{"formula": "reaction Ru(cymene)(tmm)* → Ru(cymene)* + tmm* on Ru(0001)", "case": "cymene: p-cymene, tmm: trimethylenemethane", "xc": "r2SCAN+rVV10//rev-vdW-DF2", "remark": "this method puts whole depositions too far uphill", "reaction energy for separately adsorbed reactants and products [eV]": -3.10}